First-principles data

With G0W0@ωB97X-D3(BJ)//ωB97X-D3(BJ), we obtain for gaseous SiF(OMe)2 (name: fluorodimethoxosilicon) (remark: not checked against measurements) a binding energy of occupied level 19 (counted from the highest, with levels of like energy grouped) of 36.9 eV.

With G0W0@ωB97X-D3(BJ)//ωB97X-D3(BJ), we obtain for gaseous Ni(dmamp) (name: (1-dimethylamino-2-methyl-2-propoxo)nickel) (remark: not checked against measurements) a binding energy of occupied level 19 (counted from the highest, with levels of like energy grouped) of 12.1 eV, a binding energy of occupied level 20 (counted from the highest, with levels of like energy grouped) of 12.6 eV, a binding energy of occupied level 21 (counted from the highest, with levels of like energy grouped) of 12.7 eV, a binding energy of occupied level 22 (counted from the highest, with levels of like energy grouped) of 13.4 eV, a binding energy of occupied level 23 (counted from the highest, with levels of like energy grouped) of 13.7 eV and a binding energy of occupied level 24 (counted from the highest, with levels of like energy grouped) of 14.0 eV.

With G0W0@ωB97X-D3(BJ)//ωB97X-D3(BJ), we obtain for gaseous Ir(acac)(C4H6) (name: (acetylacetonato)(butadiene)iridium) (remark: not checked against measurements) a binding energy of occupied level 19 (counted from the highest, with levels of like energy grouped) of 16.9 eV, a binding energy of occupied level 20 (counted from the highest, with levels of like energy grouped) of 17.7 eV, a binding energy of occupied level 21 (counted from the highest, with levels of like energy grouped) of 17.8 eV, a binding energy of occupied level 22 (counted from the highest, with levels of like energy grouped) of 19.3 eV, a binding energy of occupied level 23 (counted from the highest, with levels of like energy grouped) of 20.5 eV and a binding energy of occupied level 24 (counted from the highest, with levels of like energy grouped) of 22.8 eV.

With G0W0@ωB97X-D3(BJ)//ωB97X-D3(BJ), we obtain for gaseous Ni(Me-amd)2 (name: bis(N,N'-dimethylacetamidinato)nickel) (remark: not checked against measurements) a binding energy of occupied level 19 (counted from the highest, with levels of like energy grouped) of 15.8 eV, a binding energy of occupied level 20 (counted from the highest, with levels of like energy grouped) of 16.1 eV, a binding energy of occupied level 21 (counted from the highest, with levels of like energy grouped) of 16.1 eV, a binding energy of occupied level 22 (counted from the highest, with levels of like energy grouped) of 17.0 eV, a binding energy of occupied level 23 (counted from the highest, with levels of like energy grouped) of 20.8 eV and a binding energy of occupied level 24 (counted from the highest, with levels of like energy grouped) of 22.7 eV.

Calculations on gaseous Ir(acac)2 (name: bis(acetylacetonato)iridium) with G0W0@ωB97X-D3(BJ)//ωB97X-D3(BJ) (remark: not checked against measurements) yield a binding energy of occupied level 19 (counted from the highest, with levels of like energy grouped) of 14.3 eV, a binding energy of occupied level 20 (counted from the highest, with levels of like energy grouped) of 14.4 eV, a binding energy of occupied level 21 (counted from the highest, with levels of like energy grouped) of 14.7 eV, a binding energy of occupied level 22 (counted from the highest, with levels of like energy grouped) of 15.0 eV, a binding energy of occupied level 23 (counted from the highest, with levels of like energy grouped) of 15.2 eV and a binding energy of occupied level 24 (counted from the highest, with levels of like energy grouped) of 16.2 eV.

With G0W0@ωB97X-D3(BJ)//ωB97X-D3(BJ), we obtain for gaseous CoCp(CO)(thf) (name: carbonyl(cyclopentadienyl)(tetrahydrofuran)cobalt) (remark: not checked against measurements; a ground state's spin is unsure) a binding energy of occupied level 19 (counted from the highest, with levels of like energy grouped) of 13.4 eV, a binding energy of occupied level 20 (counted from the highest, with levels of like energy grouped) of 13.5 eV, a binding energy of occupied level 21 (counted from the highest, with levels of like energy grouped) of 14.7 eV, a binding energy of occupied level 22 (counted from the highest, with levels of like energy grouped) of 14.8 eV, a binding energy of occupied level 23 (counted from the highest, with levels of like energy grouped) of 14.8 eV and a binding energy of occupied level 24 (counted from the highest, with levels of like energy grouped) of 15.0 eV.

Calculations on gaseous CrOBr3 (name: tribromooxochromium) with G0W0@ωB97X-D3(BJ)//ωB97X-D3(BJ) (remark: not checked against measurements) yield a binding energy of occupied level 19 (counted from the highest, with levels of like energy grouped) of 24.6 eV and a binding energy of occupied level 20 (counted from the highest, with levels of like energy grouped) of 29.8 eV.

Calculations on gaseous SiCl2(NEt2) (name: dichloro(diethylamido)silicon) with G0W0@ωB97X-D3(BJ)//ωB97X-D3(BJ) (remark: not checked against measurements) yield a binding energy of occupied level 19 (counted from the highest, with levels of like energy grouped) of 16.5 eV, a binding energy of occupied level 20 (counted from the highest, with levels of like energy grouped) of 17.6 eV, a binding energy of occupied level 21 (counted from the highest, with levels of like energy grouped) of 19.9 eV, a binding energy of occupied level 22 (counted from the highest, with levels of like energy grouped) of 21.2 eV, a binding energy of occupied level 23 (counted from the highest, with levels of like energy grouped) of 23.4 eV and a binding energy of occupied level 24 (counted from the highest, with levels of like energy grouped) of 24.7 eV.